Al1 As4 Ga3 in P3m1, #156, neutral V_Ga (site 1 of 3), 32-atom cell, from the pure elements; PBE+D3 (remark: doubtful: it includes the strain energy of another functional's geometry); formation enthalpy 3.3 eV